r²SCAN predicts that GeSc6Se5 in #12 has a volume per atom of 21 Å³ per atom. r²SCAN predicts that Os7RhSi8 in #146 has an E_f of -0.4 eV per atom.